Simulation summary

| formula | system | theory | remark | result |
|---|---|---|---|---|
| w-AlN | Zr dopant on an Al site paired with a Zn dopant on an Al site, charge +1, spin 1/2, about Cs symmetry, nucleus: Zr with 5 N at 2.03 to 2.93 Å, part of the defect, 4.98 Å from the atom with the most spin | PBEsol on HSE06 geometries | the isotropic part lacks core polarization | ⁹¹Zr anisotropic hyperfine coupling constant b (A∥ = a + 2b) -1.28 MHz |
| sinoite (Si2N2O) | vanadium dopant on a Si site, net charge -1, spin quantum number 1, approx. C1 local symmetry | PBEsol on HSE06 geometries | - | combined contribution of all nitrogen atoms to the net spin magnetisation 0.13 electrons; combined contribution of all oxygen atoms to the net spin magnetisation 0.03 electrons; combined contribution of all silicon atoms to the net spin magnetisation 0.08 electrons; combined contribution of all vanadium atoms to the net spin magnetisation 1.75 electrons |
| amorphous SiO2 with 2.1 OSiMe3 and 2.1 OH per nm² | etch step (*O)3Si(OH) + HF(g) + HF(g) → (*O)2SiF(OH) + *OH + HF(g) (HF breaking the Si-O back bond, with a second HF as the proton's relay), at the Si that starts bonded to O at 1.60, O at 1.61, O at 1.62 and O at 1.65 Å, whose 1.60 Å bond breaks, 1.45 nm² cell | rev-vdW-DF2//r2SCAN+rVV10 | r2SCAN+rVV10 missed its lab check on barriers; a higher saddle may lie on the way; one patch of a glass that a learned potential made; one site of one small amorphous model | activation barrier relative to the adsorbed reactants 1.39 eV; barrier height relative to the separated reactants 0.35 eV; reverse activation barrier with respect to the adsorbed final state 0.26 eV |
| (111) facet of BaF2 | reaction Ba* + F* + Ga(NMe2)3(g) → Ba(NMe2)* + GaF(NMe2)2(g) at a top Ba atom (originally bonded to 7 F), 1.48 nm^2 surface supercell | ωB97M-V//r2SCAN+rVV10 | not checked against measurements | reaction energy of ligand uptake 1.52 eV |